Computed values

gas-phase reaction TaHI4 → TaI3 + HI | transition-state theory on ωB97M(2)//ωB97M-V (remark: not checked against measurements; the saddle lies below the separated products; the products need a change of spin) | log10 of the high-pressure-limit unimolecular rate constant k∞ in s⁻¹ at 200 °C -12.6 | log10 of the high-pressure-limit unimolecular rate constant k∞ in s⁻¹ at 300 °C -8.0 | log10 of the high-pressure-limit unimolecular rate constant k∞ in s⁻¹ at 400 °C -4.7
gas-phase reaction InCl2(OtBu) → InCl2(OH) + Me2C=CH2 | transition-state theory on ωB97M(2)//PBE0-D3(BJ) (remark: not checked against measurements) | log10 of the high-pressure-limit unimolecular rate constant k∞ in s⁻¹ at 200 °C -11.6 | log10 of the high-pressure-limit unimolecular rate constant k∞ in s⁻¹ at 300 °C -7.1 | log10 of the high-pressure-limit unimolecular rate constant k∞ in s⁻¹ at 400 °C -3.9